With r2SCAN meta-GGA, we obtain for 3R β-CuCNS (R3m) a static k value of 5.3.
With r2SCAN meta-GGA, we obtain for KLiGa₂S₄ (I-4) a static k value of 9.5.
With r2SCAN+D3(BJ)-ATM, we obtain for K₂MgGeO₄ (I-4) a static k value of 7.9.
Calculations on SrBi₂ZrO₆ (R3) (at 6 GPa) with DFT (PBEsol) yield a static k value of 29.7.